Simulation summary

When Cr1 Mo3 V4 (space group P4/mmm, #123) is calculated with DFT (r2SCAN), the N_3d(EF) of V in states/(eV·V atom) is 0.74, the N_4d(EF) of Mo in states/(eV·Mo atom) is 0.52 and the N_3d(EF) of Cr in states/(eV·Cr atom) is 0.67.

We ran DFT (r2SCAN) on La2Ir4Ge3Sb (space group P-4m2) and found that its N_5d(EF) of La in states/(eV·La atom) is 0.48, its N_4f(EF) of La in states/(eV·La atom) is 0.056, its N_5d(EF) of Ir in states/(eV·Ir atom) is 0.28, its N_4s(EF) of Ge in states/(eV·Ge atom) is 0.032, its N_4p(EF) of Ge in states/(eV·Ge atom) is 0.25 and its N_5s(EF) of Sb in states/(eV·Sb atom) is 0.022.

When Ca3 Ga3 Ge3 O14 (space group P321, #150) is calculated with DFT (r2SCAN), the N_3d(EF) of Ca in states/(eV·Ca atom) is 0.032, the N_4s(EF) of Ga in states/(eV·Ga atom) is 0.001, the N_4p(EF) of Ga in states/(eV·Ga atom) is 0.006, the N_4s(EF) of Ge in states/(eV·Ge atom) is 0.001, the N_4p(EF) of Ge in states/(eV·Ge atom) is 0.003 and the N_2p(EF) of O in states/(eV·O atom) is 0.52.

When CaMg5 (space group Cmmm) is calculated with DFT (r2SCAN), the N_3d(EF) of Ca in states/(eV·Ca atom) is 1.04.